Simulation summary

formula  space group  system  method  remark  result
Mg4ZnCdO6  C2  -  hybrid DFT (HSE06)  -  lattice constant a 5.312 Å; lattice constant b 9.151 Å; lattice constant c 5.292 Å; density 5.093 g/cm³; mean distance to the nearest neighbour 2.079 Å; β of the conventional cell 109.9 °
LaZrNO2  Pmma  -  DFT (PBEsol)  doubtful  hole mass (harmonic mean over directions) 0.599 m_e
Ag2BiGaSe4  P-1  P-1 order  DFT (r2SCAN)  -  hole mass (harmonic mean over directions) 0.680 m_e; energy relative to the C2/m order -76.12 meV/atom
Sn2CrTe6  C2/m  -  r2SCAN+rVV10  -  volume 30 Å³ per atom
PbWS2Se2  P-3m1  -  rev-vdW-DF2  -  volume 22 Å³ per atom
C6H6FNO  P2_1  -  HSE06+D3(BJ)  -  calculated smallest direct gap 5.011 eV
Cu6SnTeS8  F-43m  -  MACE-MPA-0 (machine-learned potential)  without LO-TO splitting  top optical phonon 316 cm⁻¹
ZrTeSe  P1  P1-ordered, unlike-pair fraction 67%  DFT (r2SCAN)  doubtful: it includes the strain energy of another functional's geometry  energy relative to the Cm order 2.002 meV/atom
silver tin selenide Ag2SnSe3  Cmc2_1  (001) biaxial strain, ε∥ = -4.5%, ε⊥ = 0  hybrid DFT (HSE06)  -  calculated smallest direct gap 0.841 eV
C4O2Se4  P2_1/c  external pressure of 1.5 GPa  PBEsol+D3(BJ)  -  calculated band gap 2.3 eV
Pt3Te2  R32  -  WC  -  volume 21 Å³ per atom
In2Al4P5Sb  P3m1  +1.5% biaxial strain in the (10-10) plane, other dimensions held  DFT (PBEsol)  -  calculated band gap 0.2 eV